Simulation summary

Q: What does SevenNet-l3i5 (machine-learned potential) give for LaNi2Ga (space group R-3m)?
A: The volume is 18.4 Å³/atom.

Q: What does GGA-PBEsol give for CaHf2Ir2 (space group I4/mmm)?
A: The volume is 21.5 Å³/atom.

Q: What does MACE-MPA-0 (machine-learned potential) give for V9Mo (space group C2/m)?
A: The volume is 13.5 Å³/atom.

Q: What does r²SCAN give for Co4NiAl5 (space group P4/mmm)?
A: The volume is 11.4 Å³/atom.

Task: estimate the r²SCAN result for CaMg5Ag2 (space group Immm).
Answer: volume 23.0 Å³/atom

Q: What does GGA-PBEsol give for Heusler TiPd2Sn (space group Fm-3m)?
A: The volume is 16.2 Å³/atom.

Task: estimate the SG4 result for La2Cs2SeSTe2 (space group Pm).
Answer: volume 37.1 Å³/atom

Task: estimate the GGA-PBEsol result for Rb2InBiCl6 (space group R3).
Answer: volume 34.2 Å³/atom

Task: estimate the HSE result for Ca4La3YIr4Zn4 (space group C2).
Answer: volume 24.5 Å³/atom

Task: estimate the GGA-PBEsol result for Pd6Pt2In (space group Immm).
Answer: volume 15.1 Å³/atom

Task: estimate the SevenNet-0 (machine-learned potential) result for HfNbVMoO6 (space group R3).
Answer: volume 12.2 Å³/atom

Task: estimate the GGA-PBEsol result for Sc3SnO (space group P4/mbm).
Answer: volume 17.0 Å³/atom

Q: What does GGA-PBEsol give for PtCu6 (space group R-3)?
A: The volume is 11.9 Å³/atom.

Q: What does MACE-MPA-0 (machine-learned potential) give for TaNi5 (space group C2/m)?
A: The volume is 12.0 Å³/atom.

Q: What does HISS give for Au9Cu2Ag (space group Cmmm)?
A: The volume is 16.7 Å³/atom.

Task: estimate the GGA-PBEsol result for Y2CoZn (space group P4/mmm).
Answer: volume 19.9 Å³/atom